Calculated properties

1. bilayer of GaSe-type Ga2SSe (S-Ga-Ga-Se from the bottom) on SnS2 sliding from AbC AccA to AbC BaaB stacking, sites lettered from the bottom, anions in capitals, strained to a common lattice: optB86b-vdW (remark: not checked against measurements) a-axis lattice constant 3.677 Å, change in the electrostatic potential rise from the vacuum below to the vacuum above -52.3 mV, switchable 2D sheet polarization (half the size of the change in dipole per area normal to the plane) 0.232 pC/m
2. bilayer of ZrSSe (S-Zr-Se from the bottom) on GaSe sliding from AbbA BaC to AbbA CbA stacking, sites lettered from the bottom, anions in capitals, strained to a common lattice: rev-vdW-DF2 (remark: not checked against measurements) a-axis lattice constant 3.748 Å, change in the electrostatic potential rise from the vacuum below to the vacuum above 23.3 mV, switchable 2D sheet polarization (half the size of the change in dipole per area normal to the plane) 0.103 pC/m